[B2GP-PLYP-D3(BJ)//ωB97X-D3(BJ)] the gas-phase dissociative electron attachment e⁻ + SeO2Cl2 → SeO2Cl⁻ + Cl (remark: not checked against measurements): thermochemical threshold energy at 0 K = -2.60 eV
[CCSD(T)//PBE0-D3(BJ)] gas-phase reaction HfCl3(NHiPr) → HfCl3(NH2) + propene (remark: not checked against measurements): activation enthalpy at 298 K (one step) = 295.1 kJ/mol
[PBE0-D3(BJ)] gas-phase reaction Mo(CO)5(thf) → Mo(CO)4(thf) + CO, thf: tetrahydrofuran (remark: this method missed its lab check): bond dissociation enthalpy at 298 K = 150.4 kJ/mol, reaction entropy at 298 K and 1 bar = 154 J/(mol K)
[LDA] polar orthorhombic (Pca21) Hf0.5Zr0.5O2 with La on 12.5% of the cation sites and Ta on 12.5% of the cation sites, stress-free, one quasi-random Hf12Zr12La4Ta4O64 cell, single domain, axis 1 the long one and 3 along the polarization as counted from fluorite (remark: not checked against measurements): elastic constant C44 = 67 GPa, elastic constant C55 = 58 GPa, elastic constant C66 = 101 GPa